Calculated properties

Q: What does AM05 give for ZnCu2Cl4 (space group P-42m)?
A: The lowest zone-center optical phonon frequency (negative if imaginary) is 48.92 cm⁻¹.

Q: What does r²SCAN give for InZn3ScO6 (space group R3m)?
A: The lowest zone-center optical phonon frequency (negative if imaginary) is 56.93 cm⁻¹, the mean electronic dielectric constant ε∞ is 4.184 and the polarization-averaged long-wavelength refractive index is 2.045.